Calculated properties

When intermetallic W<sub>2</sub>CoNi<sub>6</sub> [C2/m, No. 12] is calculated with r²SCAN, the volume is 12 Å³/atom.

When Ca<sub>5</sub>YSe<sub>6</sub> (calcium yttrium selenide) [C2/m, No. 12] is calculated with r2SCAN+rVV10, the bulk modulus is 59 GPa.

We ran r2SCAN shifted to the HSE06 gap on Cu<sub>7</sub>P<sub>12</sub>S<sub>9</sub>Br<sub>7</sub> [P6<sub>3</sub>mc, No. 186] and found that its calculated onset above band gap is 0.29 eV, its onset of direct absorption at 10 per μm is 3.17 eV, its direct absorption at 589 nm is 0.00 per μm and its efficiency of an ideal solar cell 0.5 μm thick by direct absorption is 5.8 %.

We ran r2SCAN+rVV10 on C13H16N4PtS4 [P-1] and found that its formation energy is 0.0 eV/atom.